Simulation summary

- IrBa$_2$O$_6$ in Fm-3m: mBEEF density of states within about 0.2 eV of the Fermi level 0.669 states/eV per atom